First-principles data

Formula  Symmetry  Case  Functional  Remark  Result  measured
CoTi  No. 221  -  DFT-PBE  doubtful  magnetic moment per atom 0.43 Bohr magnetons per atom  -
CuAu-type InGaAs₂  -  -  DFT-PBEsol  -  crystal density 5.471 g cm⁻³; nearest-neighbor distance averaged over all atoms 2.513 Å; lattice constant a 4.146 Å; unit-cell edge length c 5.905 Å; mean distance d_avg of the 4 nearest atoms from the As site 2.547 Å  -
Hf₂N₂O  No. 2  -  MS2  doubtful: it includes the strain energy of another functional's geometry  total energy with respect to the P2/c-ordered phase 8.862 meV/atom  -
Na₃Ag₂Cl₅  No. 12  -  PET-OMat-S (machine-learned potential)  -  formation energy per atom -1.40 eV atom⁻¹  -
SnCdSeTe  No. 160  on the lattice of SnGeSeTe  rVV10  -  electronic DOS in a window of about ±0.2 eV centered on the Fermi energy 0.147 states/eV per atom; mean magnitude of the group velocity on the Fermi surface 4.784 10⁵ m/s  -
SnS₂ (tin disulfide)  No. 180  -  HSE06@PBE  -  calculated lowest direct bandgap 1.869 eV  SnS2 (CdI2 type (C6), P-3m1): smallest direct gap 2.88 eV (direct transition, optical absorption)
rhombohedral KNbO3  R3m  +1% uniaxial strain along [11-20]  DFT-PBEsol  -  average lateral strain -0.306 %  -
CdSeMoO6  -  sheet  DFT (LDA)  -  conduction band minimum below the vacuum level 5.47 eV  -